{"formula": "In2GaTe3", "sg": "P-3m1, No. 164", "case": "silicon on the gallium site, 1 in 4", "xc": "LDA", "density of states within about 0.4 eV of the Fermi level [states/eV per atom]": 0.418}
{"formula": "ZnSnAsSb", "sg": "I212121", "case": "Cd substituting for Zn, 1 in 10", "xc": "r2SCAN+SOC", "calculated gap between filled and empty levels [eV]": 0.019}
{"formula": "ZrPtIn5", "sg": "P4/mmm", "case": "Fe substituting for Pt, 1 in 4", "xc": "r2SCAN", "density of states within about 0.4 eV of the Fermi level [states/eV per atom]": 0.442, "spin polarisation near the Fermi level [%]": -5.14, "largest spin moment on one atom [μB]": 2.330}
{"formula": "Ga4TeSeS2", "sg": "Cm, No. 8", "xc": "rev-vdW-DF2", "formation energy [eV per atom]": -0.55}
{"formula": "Y4O", "sg": "Pm-3m, No. 221", "case": "chlorine on the oxygen site, 1 in 8", "xc": "vdW-DF", "remark": "doubtful: it includes the strain energy of another functional's geometry", "substitution energy [eV]": 2.88}
{"formula": "CoFe (110)", "sg": "Pm-3m, No. 221", "case": "4.0 Å film", "xc": "r2SCAN", "density of states within about 0.2 eV of the Fermi level [states/eV per atom]": 0.633, "spin polarisation near the Fermi level [%]": -61.72, "largest spin moment on one atom [μB]": 3.083, "orbital moment of the most magnetic element [μB]": 0.058}
{"formula": "Cs2CaZn2Se3S", "sg": "Cm, No. 8", "xc": "PBEsol", "remark": "doubtful", "hole mass (harmonic mean over directions) [m_e]": 0.608}
{"formula": "Ca2SnO4", "sg": "Pbam, No. 55", "case": "vanadium on the calcium site, 1 in 8", "xc": "PBEsol", "net spin moment of the cell [μB]": 2.938, "largest spin moment on one atom [μB]": 2.149}
{"formula": "RaIn2P2", "sg": "P63/mmc, No. 194", "case": "neutral native phosphorus interstitial, 30-atom cell", "xc": "HSE06", "calculated widest gap near the Fermi level [eV]": 0.266, "calculated gap between filled and empty levels [eV]": 0.000, "net spin moment of the cell [μB]": 1, "largest spin moment on one atom [μB]": 0.228}
{"formula": "Sr3BiS4", "sg": "I4/mmm", "case": "(100) surface, 6.0 Å film", "xc": "r2SCAN+SOC", "remark": "doubtful: it includes the strain energy of another functional's geometry", "surface energy [J/m²]": 0.42}
{"formula": "YFe4As2 (100)", "sg": "P42/mnm, No. 136", "case": "7.1 Å film", "xc": "HSE06", "magnetic moment [μB per atom]": 1.50}
{"formula": "Rb5RaK4Cu2Sb4", "sg": "Cm, No. 8", "case": "middle pair", "xc": "PBEsol", "shortest distance between the two Ra atoms [Å]": 5.975}